Simulation summary

Bi(CO$_{3}$)F (Amm2, orthorhombic)
functional: HSE06 with spin-orbit coupling
HSE06 spin-splitting energy ΔE at the CBM: 267 meV
bandgap calculated using HSE06 with SOC: 4.52 eV
VB-edge spin splitting Δ$_{v}$ from HSE06: 0.000 meV
coefficient of the k-linear term in the valence-band-edge spin splitting calculated with HSE06: 0.01 eV Å
direct–fundamental bandgap difference ΔE$_{g}$ in HSE06 with SOC: 0.01 eV
valence-band-edge valley splitting calculated with HSE06: 0.000 meV

K$_{2}$CdPb (Cmcm, orthorhombic)
functional: HSE06 with spin-orbit coupling
HSE06 spin-splitting energy ΔE at the CBM: 0.000 meV
bandgap calculated using HSE06 with SOC: 0.35 eV
VB-edge spin splitting Δ$_{v}$ from HSE06: 0.000 meV
coefficient of the k-linear term in the valence-band-edge spin splitting calculated with HSE06: 0.00 eV Å
linear-in-k spin-splitting parameter of the conduction band edge from HSE06: 0.00 eV Å
direct–fundamental bandgap difference ΔE$_{g}$ in HSE06 with SOC: 0.24 eV

Rb$_{4}$Sr$_{3}$Bi(CO$_{3}$)$_{4}$SF$_{3}$ (Pmm2, orthorhombic)
functional: HSE06 with spin-orbit coupling
HSE06 spin-splitting energy ΔE at the CBM: 576 meV
linear-in-k spin-splitting parameter of the conduction band edge from HSE06: 7.19 eV Å
Rashba contribution to the spin texture at the conduction band edge (HSE06): 99 %
uniaxial spin fraction at the CB edge (HSE06): 62 %
HSE06 overall share of conduction-band-edge spins along a single axis: 62 %
valence-band-edge valley splitting calculated with HSE06: 0.000 meV

PbPoO3 (Cc)
functional: HSE06 with spin-orbit coupling
HSE06 spin-splitting energy ΔE at the CBM: 1902 meV
valence-band-edge valley splitting calculated with HSE06: 0.000 meV
direct–fundamental bandgap difference ΔE$_{g}$ in HSE06 with SOC: 0.29 eV

Cs2SrCdBiAs (Pmc21)
functional: HSE06 with spin-orbit coupling
HSE06 spin-splitting energy ΔE at the CBM: 83 meV
linear-in-k spin-splitting parameter of the conduction band edge from HSE06: 2.39 eV Å
Rashba contribution to the spin texture at the conduction band edge (HSE06): 70 %
uniaxial spin fraction at the CB edge (HSE06): 96 %
HSE06 overall share of conduction-band-edge spins along a single axis: 95 %
valence-band-edge valley splitting calculated with HSE06: 0.000 meV

(NS2)(AsF6) (C2/m)
functional: HSE06 with spin-orbit coupling
HSE06 spin-splitting energy ΔE at the CBM: 0.000 meV
bandgap calculated using HSE06 with SOC: 3.33 eV
VB-edge spin splitting Δ$_{v}$ from HSE06: 0.000 meV
coefficient of the k-linear term in the valence-band-edge spin splitting calculated with HSE06: 0.00 eV Å
linear-in-k spin-splitting parameter of the conduction band edge from HSE06: 0.00 eV Å
direct–fundamental bandgap difference ΔE$_{g}$ in HSE06 with SOC: 0.02 eV